Calculated properties

Task: estimate the mBEEF result for BaNi2As2 [I4/mmm] (on the lattice of BaRu2As2).
Answer: electronic DOS in a window of about ±0.2 eV centered on the Fermi energy 0.714 states/eV per atom

Task: estimate the HISS result for MoHfSi [P-62m] (at the lattice parameters of TaMoSi).
Answer: electronic DOS in a window of about ±0.2 eV centered on the Fermi energy 0.554 states/eV per atom

Task: estimate the LAK result for ordered Mg₀.₅Cd₀.₅Y [P4mm].
Answer: electronic DOS in a window of about ±0.2 eV centered on the Fermi energy 0.969 states/eV per atom and mean magnitude of the group velocity on the Fermi surface 3.837 10⁵ m/s

Q: What does r²SCAN-L give for GaNi₄Nb [C2/m] (-2% isotropic strain within the (010) plane)?
A: The electronic DOS in a window of about ±0.2 eV centered on the Fermi energy is 0.597 states/eV per atom.

Task: estimate the AM05 result for Mo₄CrNb₃ [P4/mmm].
Answer: electronic DOS in a window of about ±0.2 eV centered on the Fermi energy 0.573 states/eV per atom

Task: estimate the PBEsol+SOC result for ZrBe₅ [P6/mmm].
Answer: electronic DOS in a window of about ±0.2 eV centered on the Fermi energy 0.286 states/eV per atom

Task: estimate the PBEsol result for LaNi2Ga [R-3m].
Answer: electronic DOS in a window of about ±0.2 eV centered on the Fermi energy 0.720 states/eV per atom, mean magnitude of the group velocity on the Fermi surface 3.794 10⁵ m/s, VRH shear modulus G 34.50 GPa, VRH Young's modulus 92.12 GPa, C11 173.2 GPa and C12 69.99 GPa

Task: estimate the LDA (VWN) result for MoHfS₃Te [P3m1] (at 1 gigapascals).
Answer: electronic DOS in a window of about ±0.2 eV centered on the Fermi energy 0.630 states/eV per atom

Q: What does vdW-DF3-opt1 give for Sn3S5Te [P3m1]?
A: The electronic DOS in a window of about ±0.2 eV centered on the Fermi energy is 0.230 states/eV per atom.

Q: What does LDA give for Ga₂PdRh₃ [P2/m]?
A: The electronic DOS in a window of about ±0.2 eV centered on the Fermi energy is 0.708 states/eV per atom.

Task: estimate the PBEsol result for AuPd₂RhMg₄ [R-3m] (+1% [0001] uniaxial strain).
Answer: electronic DOS in a window of about ±0.2 eV centered on the Fermi energy 0.423 states/eV per atom, strain-induced change in total energy 0.787 meV atom⁻¹ and uniaxial stress σ (positive in tension) 1.612 GPa

Q: What does r2SCAN give for ordered Hf₀.₅Ti₁.₅C [Pm]?
A: The electronic DOS in a window of about ±0.2 eV centered on the Fermi energy is 0.631 states/eV per atom, the directionally averaged bare plasma frequency is 3.378 eV and the product of resistivity and electron mean free path, averaged over directions is 14.20 10⁻¹⁶ Ω m².

Q: What does AM05 give for Al₅CoSc [P4/mmm]?
A: The electronic DOS in a window of about ±0.2 eV centered on the Fermi energy is 0.320 states/eV per atom.

Task: estimate the PBEsol result for W₅V₃ [Im-3m] (at the lattice parameters of Ta₃W₅).
Answer: electronic DOS in a window of about ±0.2 eV centered on the Fermi energy 0.677 states/eV per atom

Q: What does optB88-vdW give for MgCaSb [I4/mmm]?
A: The electronic DOS in a window of about ±0.2 eV centered on the Fermi energy is 0.214 states/eV per atom.

Q: What does PBEsol give for VOCl (vanadium oxymonochloride) [C2/m]?
A: The electronic DOS in a window of about ±0.2 eV centered on the Fermi energy is 0.422 states/eV per atom, the degree of spin polarisation around E_F is 100 % and the maximum spin magnetic moment on a single atom is 2.216 μB.
Experiment gives VOCl (orthorhombic, Pmmn) an ordered moment of 1.48 μB (for V, 4 K).

Q: What does HSE06 give for PtTe₅ [Cmmm] (at 1.5 gigapascals)?
A: The electronic DOS in a window of about ±0.2 eV centered on the Fermi energy is 0.238 states/eV per atom.

Task: estimate the HSE06 result for Ru₄NbSc [F-43m] (at the lattice parameters of ScNbCo₄).
Answer: electronic DOS in a window of about ±0.2 eV centered on the Fermi energy 0.785 states/eV per atom

Task: estimate the HSE03 result for Sn2GePb5 [Cmm2] (+1% biaxial strain in the (001) plane).
Answer: electronic DOS in a window of about ±0.2 eV centered on the Fermi energy 0.164 states/eV per atom, strain-induced change in total energy 1.058 meV atom⁻¹ and average in-plane stress (σ_xx + σ_yy)/2 (tensile > 0) 0.460 GPa

Task: estimate the OFR2 result for Ti3Ru4Al [R-3m].
Answer: electronic DOS in a window of about ±0.2 eV centered on the Fermi energy 0.549 states/eV per atom

Q: What does PBEsol give for BaPdAgZn [R3m]?
A: The electronic DOS in a window of about ±0.2 eV centered on the Fermi energy is 0.430 states/eV per atom, the mean magnitude of the group velocity on the Fermi surface is 5.508 10⁵ m/s, the VRH shear modulus G is 21.25 GPa, the VRH Young's modulus is 55.98 GPa, the C11 is 97.72 GPa and the C12 is 44.70 GPa.

Task: estimate the SCAN result for VTa₂SiC₄ [P3m1].
Answer: electronic DOS in a window of about ±0.2 eV centered on the Fermi energy 0.510 states/eV per atom

Q: What does r2SCAN give for NiPtIr₂ [Pmmm]?
A: The electronic DOS in a window of about ±0.2 eV centered on the Fermi energy is 1.185 states/eV per atom and the mean magnitude of the group velocity on the Fermi surface is 3.215 10⁵ m/s.

Q: What does r2SCAN give for Mg2Cu [P63/mmc]?
A: The electronic DOS in a window of about ±0.2 eV centered on the Fermi energy is 0.283 states/eV per atom, the directionally averaged bare plasma frequency is 7.275 eV, the intraband plasma frequency ω_p (E ∥ ab) is 7.447 eV, the c-axis Drude plasma frequency is 6.919 eV, the product of resistivity and electron mean free path, averaged over directions is 10.66 10⁻¹⁶ Ω m² and the in-plane ρλ product is 10.34 10⁻¹⁶ Ω m².